First-principles data

a Pca2_1 Hf$_{0.5}$Zr$_{0.5}$O$_2$ (011) slab in vacuum (8 cation layers) (polar c axis, alternating Hf and Zr planes, 1×2 supercell, 3 OH⁻ adsorbed on the positive surface and 3 H⁺ on the negative surface per 75 Å² cell) was studied in r2SCAN+rVV10 (remark: not checked against measurements; it may have no barrier to the lower form; only metastable), where its mean bond length of OH bound to 2 cations (at the polarization's positive face) equals 2.20 Å and its mean Bader charge of OH bound to 2 cations (at the polarization's positive face) equals -0.71 e. an unsupported orthorhombic GeO$_2$(100) film (α-PbO$_2$ type, Pbcn, 6 cation layers) (orientation given for a 4.3 × 5.3 × 4.8 Å bulk cell, each surface carrying 1 adsorbed H$_2$O per 25 Å²) was studied in r2SCAN+rVV10 (remark: not checked against measurements), where its mean bond length of OH bound to 2 cations (at the surface) equals 1.93 Å and its mean Bader charge of OH bound to 2 cations (at the surface) equals -0.60 e.